First-principles data

formula  space group  system  theory  remark  result
gamma′-AlPt$_{3}$  -  -  HSE12s  -  calculated band gap 0.00 eV
InMo$_{5}$V$_{6}$  Immm  -  PBEsol  -  transverse speed of sound in a polycrystal 2.905 km/s; elastic Debye temperature 399.8 K
InMgCa(100) surface  P4/nmm  13.3-Å-thick slab  BEEF-vdW  doubtful  density of states within about 0.2 eV of the Fermi level 0.587 states/eV per atom
Zn$_{2}$LaBaSi$_{2}$  P$\bar{3}$m1  -  PBEsol  -  density of states within about 0.4 eV of the Fermi level 0.543 states/eV per atom
HfCrCN  Cm  Mn on the Cr site, 1-in-8 replacement  r2SCAN  -  substitution energy 0.74 eV
ZnRhY$_{6}$  C2/m  Ag on the Zn site, 1-in-4 replacement  r2SCAN  -  substitution energy 0.24 eV
SnMgNa$_{2}$Se$_{4}$(100) surface  I$\bar{4}$  13.8-Å-thick slab  PBEsol  -  surface energy 0.30 J/m²
Zr$_{3}$PbSr$_{2}$F$_{18}$  Immm  -  SevenNet-0+D3(BJ) (machine-learned potential)  -  volume 22.1 Å³ per atom
RhWTi$_{2}$(110) surface  P4/mmm  4.4-Å-thick slab  HSE03  doubtful: it includes the strain energy of another functional's geometry  surface energy 2.54 J/m²
AgRbBr$_{3}$  I4/m  neutral Br monovacancy (4-fold site), vs. pure elements, 30 atoms/cell  r2SCAN  -  defect formation energy 0.86 eV
AlZnTi$_{2}$(110) surface  P4/mmm  7.9-Å-thick slab  r2SCAN  -  calculated band gap 0.00 eV
CoAl2Si2  C2/m  -  LDA  doubtful: it includes the strain energy of another functional's geometry  energy of formation -0.35 eV per atom
WV$_{6}$O$_{12}$  R$\bar{3}$  neutral antisite W on the vanadium sublattice, vs. pure elements, 38 atoms/cell  r²SCAN+D3(BJ)-ATM  -  defect formation energy 2.78 eV
ZrCaGe$_{2}$O$_{7}$  C2  -  r2SCAN  -  density 4.349 g/cm³; mean distance to the nearest neighbour 1.827 Å; lattice constant a 7.016 Å; lattice constant b 8.823 Å; lattice constant c 4.891 Å; β of the conventional cell 101.4 °
Ir$_{5}$Sc$_{4}$Y  P4/mmm  neutral antisite Y on the Sc sublattice (8-fold site), vs. pure elements, 40 atoms/cell  MS0  doubtful: it includes the strain energy of another functional's geometry  defect formation energy 0.85 eV
Cd$_{3}$Mg$_{2}$S$_{5}$  R3m  -  DD-RSH-CAM  -  calculated widest gap near the Fermi level 3.381 eV; calculated gap between filled and empty levels 3.381 eV